Calculated properties

NiTeO₄ (space group P2₁/c)
functional: Boltzmann equation in r2SCAN
share of the lattice thermal conductivity that is tunnelling between modes at 300 K by the Boltzmann equation in r2SCAN: 1.16 %
mean width of the phonons, as a share of their frequency, at 300 K by the Boltzmann equation in r2SCAN: 0.92 %